DFT results

We ran r²SCAN on HSE06 geometries on a calcium–magnesium defect pair (Ca<sub>Al</sub>–Mg<sub>Al</sub>) in wurtzite AlN (space group P6<sub>3</sub>mc) (charge +1, spin 3/2, about Cs symmetry, nucleus: N with 3 Al at 1.90 to 1.95 Å and 1 Ca at 2.23 Å, 3.76 Å from the atom with the most spin, mean of 2 alike) (remark: a state with opposed spins is lower; the ground state is unsure) and found that its quadrupole coupling eQVzz/h of ¹⁴N is 4.65 MHz and its net spin on the atom (in its Voronoi cell) is 0.680 electrons.

We ran r²SCAN on HSE06 geometries on antisite boron on the nitrogen sublattice in cubic BN (charge +1, spin 1/2, about Cs symmetry, nucleus: N with 4 B at 1.55 to 1.57 Å, 2.54 Å from the atom with the most spin, mean of 2 alike) (remark: the ground state is unsure) and found that its quadrupole coupling eQVzz/h of ¹⁴N is 0.23 MHz and its net spin on the atom (in its Voronoi cell) is 0.042 electrons.

We ran r²SCAN on HSE06 geometries on Mg on Ga's site next to Mg on Ga's site in wurtzite GaN (space group P63mc) (charge -1, spin 1/2, about Cs symmetry, nucleus: N with 2 Ga at 1.93 Å and 2 Mg at 2.10 to 2.14 Å, with the most spin) and found that its quadrupole coupling eQVzz/h of ¹⁴N is 3.16 MHz and its net spin on the atom (in its Voronoi cell) is 0.550 electrons.